DFT results

1. NaCl (Fm-3m), tensile axis ∥ [110], all other σ_ij = 0: r²SCAN (remark: past the first instability in r2SCAN) bond distance r_Na–Cl (bond with the largest elongation, ε_tensile = 22.5%) 3.078 angstrom, bond distance r_Na–Cl (bond with the largest elongation, ε_tensile = 25%) 3.117 angstrom, bond distance r_Na–Cl (bond with the largest elongation, ε_tensile = 25.6%) 3.128 angstrom, bond distance r_Na–Cl (bond with the largest elongation, ε_tensile = 26.2%) 3.138 angstrom, bond distance r_Na–Cl (bond with the largest elongation, ε_tensile = 27.5%) 3.159 angstrom, bond distance r_Na–Cl (bond with the largest elongation, ε_tensile = 28.1%) 3.169 angstrom